DFT (r2SCAN) predicts that the point defect V_O in monoclinic hafnium oxide (space group P2_1/c) (O site with 4 Hf ligands, mean bond length 2.20 Å, net spin moment 1 μB when the charge is -1 and 2 μB when it is -2) (remark: the spin is unsure; one charge would lose its carrier to a band; this method missed its lab check) has an E(-2/-1) - E_VBM of 4.76 eV and an E_CBM - E(-2/-1) of -0.17 eV.
r2SCAN with HSE06 band edges gives the point defect Sc_C in 4H-silicon carbide (space group P6_3mc) (lattice site of multiplicity 2 and Wyckoff letter b, bonded to 4 Si, bond lengths averaging 1.88 Å) (remark: less sure for a partly filled d or f shell; an unsure finite-size correction; the host's gap may be too narrow; this method missed its lab check) an E(+2/+3) - E_VBM of 0.62 eV and an E_CBM - E(+2/+3) of 2.52 eV.
r2SCAN+rVV10+SOC predicts that the Hf_Mo-V_S defect pair in a free-standing 2H-MoS2 monolayer (remark: such values missed their lab check) has an E(0/+1) - E_VBM of -0.23 eV, an E_CBM - E(0/+1) of 1.96 eV, a vacuum-referenced (+1/0) charge transition level of -6.36 eV, an E(-1/0) - E_VBM of 0.70 eV, an E_CBM - E(-1/0) of 1.03 eV and a vacuum-referenced (0/-1) charge transition level of -5.43 eV.
hybrid DFT (HSE06) predicts that the point defect Pt_i in α-silicon nitride (remark: a lower state may be missing; spin-orbit coupling matters here, and is left out; less sure for a partly filled d or f shell; the host's gap may be too narrow; this method missed its lab check) has an E(+1/+2) - E_VBM of 1.12 eV, an E_CBM - E(+1/+2) of 5.01 eV, an E(0/+1) - E_VBM of 2.18 eV, an E_CBM - E(0/+1) of 3.95 eV, an E(-2/0) - E_VBM of 4.46 eV and an E_CBM - E(-2/0) of 1.67 eV.
r2SCAN+rVV10+SOC predicts that W_S in freestanding 1L WS2 (2H phase, biaxial strain ε = −2%) (remark: the same atoms are lower as another defect; such values missed their lab check) has an E(0/+1) - E_VBM of 0.59 eV, an E_CBM - E(0/+1) of 1.17 eV, a vacuum-referenced (+1/0) charge transition level of -5.07 eV, an E(-1/0) - E_VBM of 1.62 eV, an E_CBM - E(-1/0) of 0.14 eV and a vacuum-referenced (0/-1) charge transition level of -4.03 eV.
hybrid DFT (HSE06) predicts that the point defect F_i in wurtzite gallium nitride (spin magnetic moments of 1 and 0 μB in charge states 0 and -1, respectively) (remark: one charge is never the lowest (negative U)) has an E(-1/0) - E_VBM of 0.68 eV and an E_CBM - E(-1/0) of 2.53 eV.
HISS predicts that a Li_Zn-V_In pair in IGZO (space group P2/m) (ordered-cation cell, In site, coordination number 6 (O), d_avg = 2.19 Å, M = 2 μB (q = -2), M = 1 μB (q = -3)) (remark: one charge is never the lowest (negative U); the pair isn't bound at some charges; this method missed its lab check) has an E(-3/-2) - E_VBM of 2.03 eV and an E_CBM - E(-3/-2) of 2.01 eV.
hybrid DFT (HSE06) predicts that an extra Ti atom on the surface of free-standing puckered monolayer GeS (remark: the same atoms are lower as another defect; such values missed their lab check) has an E(+1/+2) - E_VBM of 0.24 eV, an E_CBM - E(+1/+2) of 2.22 eV, a vacuum-referenced (+2/+1) charge transition level of -5.35 eV, an E(0/+1) - E_VBM of 0.85 eV, an E_CBM - E(0/+1) of 1.60 eV and a vacuum-referenced (+1/0) charge transition level of -4.74 eV.
DD-RSH-CAM gives the point defect Al_Li in ferroelectric lithium niobate (space group R3c) an E(+1/+2) - E_VBM of 5.17 eV and an E_CBM - E(+1/+2) of 1.13 eV.
r2SCAN+rVV10+SOC predicts that an adatom of Pd on free-standing monolayer 1T-SnS2 (remark: such values missed their lab check) has an E(+1/+2) - E_VBM of -0.09 eV, an E_CBM - E(+1/+2) of 2.04 eV, a vacuum-referenced (+2/+1) charge transition level of -7.20 eV, an E(0/+1) - E_VBM of 0.60 eV, an E_CBM - E(0/+1) of 1.35 eV and a vacuum-referenced (+1/0) charge transition level of -6.51 eV.
DFT (r2SCAN) gives the point defect P_i in zinc-blende indium phosphide (space group F-43m) (most favourable atomic arrangement for each defect charge) an E(0/+1) - E_VBM of 0.74 eV, a dε(+1/0)/dP, referenced to the VBM of 4 meV/GPa and a pressure coefficient of the (+1/0) transition level relative to the conduction band, as depth below the CBM of 81 meV/GPa.
r2SCAN+rVV10 gives Cu_Mo point defect in suspended monolayer 2H-MoSe2 (remark: such values missed their lab check) an E(0/+1) - E_VBM of 0.04 eV, an E_CBM - E(0/+1) of 1.53 eV, a vacuum-referenced (+1/0) charge transition level of -5.54 eV, an E(-1/0) - E_VBM of 1.03 eV, an E_CBM - E(-1/0) of 0.54 eV and a vacuum-referenced (0/-1) charge transition level of -4.55 eV.
r2SCAN+rVV10 with HSE06 band edges gives the point defect Ag_i in hexagonal boron nitride (remark: a lower state may be missing; less sure for a partly filled d or f shell; the host's gap may be too narrow) an E(0/+1) - E_VBM of 4.01 eV, an E_CBM - E(0/+1) of 1.50 eV, an E(-1/0) - E_VBM of 4.36 eV and an E_CBM - E(-1/0) of 1.16 eV.
DD-r2SCAN gives the point defect Be_Ga in monoclinic gallium oxide (most favourable atomic arrangement for each defect charge) (remark: not checked against measurements) an E(-1/0) - E_VBM of 2.01 eV, a dε(0/-1)/dP, referenced to the VBM of -5 meV/GPa and a pressure coefficient of the (0/-1) transition level relative to the conduction band, as depth below the CBM of 50 meV/GPa.